Computed values

Nb (Im-3m), Cl bound to a monovacancy, Cl adjacent to 5 Nb by r2SCAN meta-GGA → ħω_min of the three Cl normal modes (frozen host) 22 meV, second-lowest of the three local vibrational mode energies of Cl (host atoms fixed) 25 meV, ħω_max of the three Cl modes (fixed host) 25 meV
TiSi2 (Cmcm), Cl migration by the interstitial mechanism, on the way Cl takes a site of Si and pushes that atom out, at the highest saddle for diffusion in three dimensions, Cl next to 3 Si and 4 Ti, host Si displaced off the lattice sites by r2SCAN meta-GGA → lower local-mode energy ħω_⊥ of chlorine transverse to the path (frozen host) 35 meV, energy ħω of the higher of the two Cl modes transverse to the diffusion path (frozen lattice) 43 meV